With PBEsol, we obtain for AlBN2 (Pmn21, orthorhombic) a mean electronic relative permittivity of 4.845.

Calculations on Sr2HfTiO6 (Fm-3m, cubic) with PBE yield a mean electronic relative permittivity of 5.173, a long-wavelength refractive index (mean over directions) of 2.274 and a birefringence (extraordinary less ordinary index) of 0.000.

Calculations on tetragonal calcium tungstate with PBE yield a mean electronic relative permittivity of 3.758, a long-wavelength refractive index (mean over directions) of 1.939 and a birefringence (extraordinary less ordinary index) of 0.016. As measured, CaWO4 (I41/a) has an electronic permittivity of 3.75 (scheelite, along c), a refractive index of 1.92 (at 430 nm) and a size of the birefringence of 0.016 (scheelite, single crystal, at 589 nm).

With PBE, we obtain for ferroelectric LiTaO3 (R3c) a mean electronic relative permittivity of 5.075, a long-wavelength refractive index (mean over directions) of 2.253 and a birefringence (extraordinary less ordinary index) of 0.022. As measured, LiTaO3 (R3c) has an electronic permittivity of 4.75 (single crystal, at 500 nm, along c, square of index near 500 nm, not long-wavelength limit), a refractive index of 2.18 and a size of the birefringence of 0.006 (single crystal, at 589 nm).